Calculated properties

- Cu4TiSe4 in I-42m, #121, n-type carriers: HSE06 + spin-orbit coupling maximum power factor per unit relaxation time (PF/τ) at 300 K 12 ×10¹⁰ W/(m K² s), maximum power factor per unit relaxation time (PF/τ) at 600 K 27 ×10¹⁰ W/(m K² s), maximum power factor per unit relaxation time (PF/τ) at 900 K 41 ×10¹⁰ W/(m K² s)
- In2SiO5 in Pnnm, #58: r2SCAN electron–LO-phonon coupling constant αe 1.60, Eb (electron polaron) 108 meV, polaron mass for electrons 0.48 m0, average LO phonon energy 66 meV
- B2 CsBr, n-type carriers: r2SCAN + spin-orbit coupling maximum power factor per unit relaxation time (PF/τ) at 300 K 9.8 ×10¹⁰ W/(m K² s), maximum power factor per unit relaxation time (PF/τ) at 600 K 27 ×10¹⁰ W/(m K² s), maximum power factor per unit relaxation time (PF/τ) at 900 K 51 ×10¹⁰ W/(m K² s)
- half-Heusler YPtSb: r2SCAN electronic part of the relative permittivity (εel) 17.9, ionic part of the relative permittivity 1.45, refractive index 4.23, optical birefringence 0.000, normal-incidence reflectance below the band gap 0.381, high-frequency polarizability α∞ 14.5 Å³ per formula unit